When the ligand transfer Cl* + Sn(acac)2 → acac* + SnCl(acac), which hands acac to a top Zn atom (originally bonded to 4 Cl) on delta-ZnCl2 (100) (A = 1.82 nm² per surface cell) is calculated with rev-vdW-DF2//r²SCAN+rVV10 (remark: not checked against measurements; includes a rearrangement after desorption; the product has a lower form), the reaction energy of the product desorption step is -0.09 eV.
We ran rev-vdW-DF2//r²SCAN+rVV10 on the etch step (*O)3Si(OH) + HF(g) + NH3(g) → (*O)2SiF(OH) + *OH + NH3(g) (HF breaking the Si-O back bond, with NH3 as the proton's relay) on amorphous SiO2 surface with OSiMe3 and OH coverages of 2.1 and 2.1 nm⁻², respectively (surface Si with pre-reaction bonds to O of 1.60, 1.61, 1.62 and 1.65 Å, of which the 1.61 Å one breaks, lateral cell area 1.45 nm²) (remark: not checked against measurements; a better way to the gas may need less; one patch of a glass that a learned potential made; one site of one small amorphous model) and found that its energy required to desorb the volatile reaction product is 0.60 eV.
When the etch step (*Si)2SiI2 → the surface without it + SiI2(g) (SiI2 leaving; once the site has reacted with 1 HI) on Si(111) surface with each topmost Si atom bonded to one H atom (1.15 nm² slab model) is calculated with r²SCAN+rVV10 (remark: this method missed its lab check on desorption; the product is barely a minimum), the energy required to desorb the volatile reaction product is 0.51 eV.
We ran r²SCAN+rVV10 on the reaction O-H* + Ga(NMe2)3 → O-Ga(NMe2)2* + HNMe2 (first ligand exchange) on hydroxylated bixbyite In2O3(111), with 3.4 bridging OH per nm² (1.78 nm² cell) (remark: not checked against measurements; includes a rearrangement after desorption; the path is probably at a poor site) and found that its E_des (product) is -0.17 eV.
When the reaction Si-H* + Sn(NMe2)4 → Si-Sn(NMe2)3* + HNMe2 (ligand exchange on a hydrogen-ended surface) on H-terminated Si0.5Ge0.5(100)-(2×1) with one H per dimer atom (lateral cell area of 1.22 nm²) is calculated with rev-vdW-DF2//r²SCAN+rVV10 (remark: not checked against measurements; includes a rearrangement after desorption; one random arrangement of the alloy), the E_des (product) is -0.11 eV.
We ran RPBE//r²SCAN+rVV10 on the etch step (*Ge)3GeH + Br(g) → (*Ge)3Ge• + HBr(g) (Br• taking H) on Ge(111) surface with each topmost Ge atom bonded to one H atom (1.25 nm² slab model) (remark: not checked against measurements) and found that its energy required to desorb the volatile reaction product is 0.02 eV.
When the etch step *GaF + *NH + HF(g) + HF(g) → *GaF-F + *NH-H + HF(g) (HF splitting its H-F bond over GaF and NH, with a second HF as the proton's relay) on GaN(10-10) surface with one terminal Ga-F bond per top-layer Ga and one terminal N-H bond per top-layer N (0.99 nm² slab model) is calculated with r²SCAN+rVV10 (remark: not checked against measurements; a better way to the gas may need less), the energy required to desorb the volatile reaction product is 0.57 eV.
We ran r²SCAN+rVV10 on the ligand transfer F* + BBr3 → Br* + BFBr2, which hands Br to a top In atom (originally bonded to 6 F) on InF3(01-12) (1.17 nm² cell) (remark: not checked against measurements; includes a rearrangement after desorption) and found that its reaction energy of the product desorption step is 0.09 eV.